Computed values

Calculations on Co1 Ti1 (Pm-3m, #221) with MEAM (force field) (remark: not the ground state) yield a volume of 12.5 Å^3/atom. With PBEsol+D3(BJ), we obtain for Cs1 H4 K1 O5 S1 (Cm, #8) (remark: doubtful: it includes the strain energy of another functional's geometry) an E_f of -1.54 eV/atom. Calculations on Re1 S2 Se2 Sn1 (P3m1, #156) with LDA yield a DOS near E_F (about ±0.4 eV) of 0.453 states/eV per atom. Calculations on O6 Si2 Ti1 (C222, #21) (at 3 GPa) with PBEsol yield a computed lowest direct bandgap of 4.403 eV. Calculations on Nb1 S4 W1 (P-6m2, #187) with PBE+D3(BJ) yield a lattice parameter a of 3.225 Å, a c-axis length of 11.99 Å, a density of 6.229 g cm⁻³, an avg. NN distance r_NN of 2.435 Å, a minimum distance from Nb to its nearest neighbors of 2.449 Å and a distance from Nb to its farthest first-shell neighbor of 2.449 Å. With revPBE, we obtain for Al3 Au1 La1 (I4mm, #107) (at the lattice parameters of LaCuAl3) a DOS near E_F (about ±0.2 eV) of 0.256 states/eV per atom. With LDA, we obtain for Hf1 O6 Sn1 Sr2 (I4/m, #87) a lattice parameter a of 5.638 Å, a c-axis length of 8.158 Å, a density of 7.280 g cm⁻³ and an avg. NN distance r_NN of 2.143 Å. With PBEsol, we obtain for C3 Ge3 Hf1 Nb5 (P3m1, #156) a volume of 16.9 Å^3/atom.